{"formula": "Zn7S4Se3", "sg": "R3m, rhombohedral", "case": "R3m ordered phase, 43% dissimilar pairs", "xc": "SevenNet-0+D3(BJ) (machine-learned potential)", "average volume per atom [Å3/atom]": 21}